La15TcO15Se4S8F [Pm, no. 6] | HSE06 | theoretical band gap 2.05 eV
AlHf4Ta2N8 [I4/mmm, no. 139] | r2SCAN | theoretical band gap 0.00 eV
Li4HfTiO6 [C2/c, no. 15] | DD-r2SCANH with spin-orbit coupling | theoretical band gap 6.19 eV
Na2HfNbSi2O8(PO4) [Cc, no. 9] | HSE06 | theoretical band gap 4.58 eV
VW4Bi [P4/nmm, no. 129] | r2SCAN | theoretical band gap 0.00 eV
olivine-type Mg2SiS4 | HSE06 | theoretical band gap 4.03 eV
AgCd15Ge15BiAs32 [P-4, no. 81] | HSEsol | theoretical band gap 0.29 eV
Ta7Sb2O [I4/mmm, no. 139] | r2SCAN | theoretical band gap 0.00 eV